Computed values

crystal & symmetry & method & remark & result \\
\hline
GeTiO$_{4}$ & P$\bar{4}$m2, No. 115 & PBE & doubtful & hole effective mass m$_{h}$* harmonically averaged over directions 1.748 m₀ \\
LaLuO3 & P3m1 & LDA (VWN) & - & average electron effective mass 1.12 m₀ \\